Computed values

We ran r2SCAN + one-dimensional multiphonon theory with HSE06 coupling on Au on Al's site in alpha-Al2O3 (R-3c) (net spin 1 μB at charge +1 and 2 μB at charge 0) (remark: the carrier changes its orbital on the way; from an extrapolated curve; other routes probably dominate; depends on where the coupling is taken; such values missed their lab check badly, and real capture can be far faster) and found that its direct non-radiative multiphonon capture cross-section for holes at room temperature, defect initially in charge state 0 is 1.4e-19 cm².

When Zn substituting for Sn in cassiterite (tin dioxide) (net spin 3 μB at charge +1 and 2 μB at charge 0) is calculated with HSE06 + one-dimensional multiphonon theory (remark: the same atoms are lower as another defect; the carrier changes its orbital on the way; from an extrapolated curve; other routes probably dominate; such values missed their lab check badly, and real capture can be far faster), the σn (direct multiphonon, 300 K, q = +1) is 2.3e-20 cm², the σn (direct multiphonon, 150 K, q = +1) is 3.2e-21 cm², the σn (direct multiphonon, 450 K, q = +1) is 1.5e-19 cm², the direct multiphonon rate coefficient for electron capture at room temperature into the defect with initial charge q = +1 is 5.7e-13 cm³/s and the thermal activation energy of σn near 300 K, electron capture at q = +1 is 0.11 eV.

When Mg on Ti's site in tetragonal SrTiO3 (I4/mcm) (net spin 1 μB at charge -1 and 0 μB at charge -2) is calculated with HSE06 + one-dimensional multiphonon theory (remark: one charge is never the lowest (negative U); depends on the cell's size; may include a distortion of the host itself; such values missed their lab check badly, and real capture can be far faster), the σn (direct multiphonon, 300 K, q = -1) is 4.4e-21 cm², the σn (direct multiphonon, 150 K, q = -1) is 4.3e-22 cm², the σn (direct multiphonon, 450 K, q = -1) is 3e-20 cm², the direct multiphonon rate coefficient for electron capture at room temperature into the defect with initial charge q = -1 is 5.1e-14 cm³/s and the thermal activation energy of σn near 300 K, electron capture at q = -1 is 0.12 eV.

We ran HSE06 + one-dimensional multiphonon theory on C substituting for O in hexagonal lanthanum oxide (net spin 2 μB at charge 0 and 1 μB at charge -1) (remark: the carrier changes its orbital on the way; such values missed their lab check badly, and real capture can be far faster) and found that its σn (direct multiphonon, 300 K, q = 0) is 2.2e-24 cm², its σn (direct multiphonon, 450 K, q = 0) is 5e-23 cm², its direct multiphonon rate coefficient for electron capture at room temperature into the defect with initial charge q = 0 is 2.5e-17 cm³/s and its thermal activation energy of σn near 300 K, electron capture at q = 0 is 0.18 eV.

When a vacancy on the Hf sublattice in ordered Hf₀.₅Zr₀.₅O₂ (Pc) (net spin 0 μB at charge 0 and 1 μB at charge -1) is calculated with DD-r2SCAN + one-dimensional multiphonon theory with HSE06 coupling (remark: the same atoms are lower as another defect; a lower electronic state was found; the carrier changes its orbital on the way; one vibration describes it poorly; the host also self-traps holes; other routes probably dominate; such values missed their lab check badly, and real capture can be far faster), the direct non-radiative multiphonon capture cross-section for holes at room temperature, defect initially in charge state -1 is 2.7e-19 cm².

When Al on Zn's site next to a vacancy of In in InGaZnO4 (P2/m) (with its cations ordered, on the In site with 6 O neighbours at a mean 2.19 Å, net spin 2 μB at charge 0 and 1 μB at charge -1) is calculated with HSE06 + one-dimensional multiphonon theory (remark: one charge is never the lowest (negative U); the same atoms are lower as another defect; the spin is unsure; the carrier changes its orbital on the way; from an extrapolated curve; other routes probably dominate; such values missed their lab check badly, and real capture can be far faster), the direct non-radiative multiphonon capture cross-section for holes at room temperature, defect initially in charge state -1 is 6e-17 cm², the direct non-radiative multiphonon capture cross-section for holes at 150 K, defect initially in charge state -1 is 9.3e-17 cm², the direct non-radiative multiphonon capture cross-section for holes at 450 K, defect initially in charge state -1 is 4.6e-17 cm², the hole capture coefficient Cp at room temperature by direct multiphonon capture, initial charge state -1 is 4.9e-10 cm³/s and the apparent activation energy Eσ for hole capture at charge -1, from the cross-section near 300 K is -0.02 eV.

When vanadium substituting for Ga in GaP (gallium phosphide) (net spin 2 μB at charge 0 and 3 μB at charge -1) is calculated with HISS + one-dimensional multiphonon theory with HSE06 coupling (remark: from an extrapolated curve; other routes probably dominate; such values missed their lab check badly, and real capture can be far faster), the σn (direct multiphonon, 300 K, q = 0) is 4.4e-22 cm².

We ran HISS + one-dimensional multiphonon theory with HSE06 coupling on P on Si's site next to a vacancy of Si in 4H-SiC (P63mc) (on the hexagonal site of Si and the quasi-cubic site of Si, net spin 2 μB at charge +1 and 3 μB at charge 0, in a metastable form at charge +1) (remark: the same atoms are lower as another defect; may be a broken-symmetry spin state; the spin is unsure; such values missed their lab check badly, and real capture can be far faster) and found that its direct non-radiative multiphonon capture cross-section for holes at room temperature, defect initially in charge state 0 is 4.8e-18 cm².

We ran r2SCAN + one-dimensional multiphonon theory with HSE06 coupling on Cr substituting for Al in rhombohedral perovskite lanthanum aluminate (net spin 2 μB at charge +1 and 3 μB at charge 0) (remark: the carrier changes its orbital on the way; from an extrapolated curve; depends on where the coupling is taken; such values missed their lab check badly, and real capture can be far faster) and found that its direct non-radiative multiphonon capture cross-section for holes at room temperature, defect initially in charge state 0 is 6.5e-16 cm².

When C at an interstitial site neighboring substitutional Bi in Si (silicon) (net spin 1 μB at charge 0 and 0 μB at charge -1) is calculated with r2SCAN + one-dimensional multiphonon theory with HSE06 coupling (remark: from an extrapolated curve; other routes probably dominate; such values missed their lab check badly, and real capture can be far faster), the direct non-radiative multiphonon capture cross-section for holes at room temperature, defect initially in charge state -1 is 1.9e-21 cm².

When Pd substituting for In in bixbyite indium oxide (Ia3̄) (on the In site with 6 O neighbours at a mean 2.18 Å, net spin 0 μB at charge +1 and 1 μB at charge 0) is calculated with HISS + one-dimensional multiphonon theory with HSE06 coupling (remark: the carrier changes its orbital on the way; the host also self-traps holes; such values missed their lab check badly, and real capture can be far faster), the direct non-radiative multiphonon capture cross-section for holes at room temperature, defect initially in charge state 0 is 7.2e-19 cm².

We ran DD-r2SCAN + one-dimensional multiphonon theory with HSE06 coupling on B at an interstitial site in α-quartz silica (net spin 1 μB at charge 0 and 0 μB at charge -1, in a metastable form at charge -1) (remark: one charge is never the lowest (negative U); a lower electronic state was found; one vibration describes it poorly; such values missed their lab check badly, and real capture can be far faster) and found that its σn (direct multiphonon, 300 K, q = 0) is 2e-16 cm².

When H at an interstitial site neighboring Mg substituting for Hf in monoclinic hafnium oxide (P2₁/c) (net spin 1 μB at charge -2 and 0 μB at charge -3, in a metastable form at charge -2) is calculated with r2SCAN + one-dimensional multiphonon theory with HSE06 coupling (remark: one charge is never the lowest (negative U); the pair isn't bound at some charges; one vibration describes it poorly; such values missed their lab check badly, and real capture can be far faster), the σn (direct multiphonon, 300 K, q = -2) is 2.3e-22 cm².

When Ag substituting for Ge in tetragonal germanium dioxide (net spin 0 μB at charge +1 and 1 μB at charge 0, in a metastable form at charge +1) is calculated with HSE06 + one-dimensional multiphonon theory (remark: other routes probably dominate; such values missed their lab check badly, and real capture can be far faster), the direct non-radiative multiphonon capture cross-section for holes at room temperature, defect initially in charge state 0 is 2.9e-22 cm², the direct non-radiative multiphonon capture cross-section for holes at 150 K, defect initially in charge state 0 is 4.4e-22 cm², the direct non-radiative multiphonon capture cross-section for holes at 450 K, defect initially in charge state 0 is 2.2e-22 cm², the hole capture coefficient Cp at room temperature by direct multiphonon capture, initial charge state 0 is 3e-15 cm³/s and the apparent activation energy Eσ for hole capture at charge 0, from the cross-section near 300 K is -0.02 eV.

We ran HISS + one-dimensional multiphonon theory with HSE06 coupling on N at an interstitial site in GaAs (gallium arsenide) (net spin 0 μB at charge +1 and 1 μB at charge 0, in a metastable form at charge +1) (remark: such values missed their lab check badly, and real capture can be far faster) and found that its direct non-radiative multiphonon capture cross-section for holes at room temperature, defect initially in charge state 0 is 3e-15 cm².

We ran DD-r2SCAN + one-dimensional multiphonon theory with HSE06 coupling on Sc substituting for Ce in cubic ceria (net spin 1 μB at charge 0 and 0 μB at charge -1) (remark: from an extrapolated curve; near or past the s-wave limit, so it only shows fast capture; such values missed their lab check badly, and real capture can be far faster) and found that its direct non-radiative multiphonon capture cross-section for holes at room temperature, defect initially in charge state -1 is 7.1e-14 cm².

We ran HSE06 + one-dimensional multiphonon theory on vanadium substituting for Ti in rutile (titanium dioxide) (net spin 0 μB at charge +1 and 1 μB at charge 0) (remark: depends on the cell's size; the host also self-traps holes; other routes probably dominate; depends on where the coupling is taken; such values missed their lab check badly, and real capture can be far faster) and found that its direct non-radiative multiphonon capture cross-section for holes at room temperature, defect initially in charge state 0 is 4.7e-17 cm², its direct non-radiative multiphonon capture cross-section for holes at 150 K, defect initially in charge state 0 is 4.7e-17 cm², its direct non-radiative multiphonon capture cross-section for holes at 450 K, defect initially in charge state 0 is 5.4e-17 cm², its hole capture coefficient Cp at room temperature by direct multiphonon capture, initial charge state 0 is 3.4e-10 cm³/s and its apparent activation energy Eσ for hole capture at charge 0, from the cross-section near 300 K is 0.01 eV.

When substitutional N neighboring substitutional B in Ge (germanium) (net spin 2 μB at charge -2 and 1 μB at charge -3) is calculated with HSE06 + one-dimensional multiphonon theory (remark: one charge is never the lowest (negative U); the spin is unsure; a lower electronic state was found; it has rearranged away from the named sites; the pair isn't bound at some charges; from an extrapolated curve; such values missed their lab check badly, and real capture can be far faster), the σn (direct multiphonon, 300 K, q = -2) is 5.3e-16 cm², the σn (direct multiphonon, 150 K, q = -2) is 2.7e-16 cm², the σn (direct multiphonon, 450 K, q = -2) is 6.5e-16 cm², the direct multiphonon rate coefficient for electron capture at room temperature into the defect with initial charge q = -2 is 1.3e-08 cm³/s and the thermal activation energy of σn near 300 K, electron capture at q = -2 is 0.02 eV.

We ran DD-r2SCAN + one-dimensional multiphonon theory with HSE06 coupling on Cu on B's site in BN (F-43m) (net spin 3 μB at charge +1 and 2 μB at charge 0) (remark: such values missed their lab check badly, and real capture can be far faster) and found that its direct non-radiative multiphonon capture cross-section for holes at room temperature, defect initially in charge state 0 is 1.1e-16 cm².

We ran DD-r2SCAN + one-dimensional multiphonon theory with HSE06 coupling on Sb substituting for Cd in CdTe (cadmium telluride) (net spin 1 μB at charge +2 and 0 μB at charge +1) (remark: other routes probably dominate; such values missed their lab check badly, and real capture can be far faster) and found that its direct non-radiative multiphonon capture cross-section for holes at room temperature, defect initially in charge state +1 is 1.9e-19 cm².

We ran r2SCAN + one-dimensional multiphonon theory with HSE06 coupling on substitutional Na in diamond (carbon) (net spin 2 μB at charge +1 and 3 μB at charge 0, in a metastable form at charge +1) (remark: may be a broken-symmetry spin state; other routes probably dominate; such values missed their lab check badly, and real capture can be far faster) and found that its direct non-radiative multiphonon capture cross-section for holes at room temperature, defect initially in charge state 0 is 5.6e-24 cm².

We ran DD-r2SCAN + one-dimensional multiphonon theory with HSE06 coupling on Ir substituting for Zn in ZnO (zinc oxide) (net spin 1 μB at charge +2 and 2 μB at charge +1) (remark: from an extrapolated curve; depends on where the coupling is taken; such values missed their lab check badly, and real capture can be far faster) and found that its direct non-radiative multiphonon capture cross-section for holes at room temperature, defect initially in charge state +1 is 5.5e-19 cm².

We ran HSE06 + one-dimensional multiphonon theory on C substituting for Al in AlN (aluminum nitride) (net spin 1 μB at charge 0 and 0 μB at charge -1) (remark: from an extrapolated curve; other routes probably dominate; such values missed their lab check badly, and real capture can be far faster) and found that its direct non-radiative multiphonon capture cross-section for holes at room temperature, defect initially in charge state -1 is 3.1e-20 cm², its direct non-radiative multiphonon capture cross-section for holes at 150 K, defect initially in charge state -1 is 3.4e-20 cm², its direct non-radiative multiphonon capture cross-section for holes at 450 K, defect initially in charge state -1 is 6.8e-20 cm², its hole capture coefficient Cp at room temperature by direct multiphonon capture, initial charge state -1 is 2.9e-13 cm³/s and its apparent activation energy Eσ for hole capture at charge -1, from the cross-section near 300 K is 0.03 eV.

When Co substituting for Y in cubic yttrium oxide (Ia3̄) (on the Y site with 6 O neighbours at a mean 2.28 Å, net spin 6 μB at charge +2 and 5 μB at charge +1, in a metastable form at charge +1) is calculated with r2SCAN + one-dimensional multiphonon theory with HSE06 coupling (remark: the same atoms are lower as another defect; the spin is unsure; one charge would lose its carrier to a band; the host also self-traps holes; from an extrapolated curve; such values missed their lab check badly, and real capture can be far faster), the direct non-radiative multiphonon capture cross-section for holes at room temperature, defect initially in charge state +1 is 2.3e-22 cm².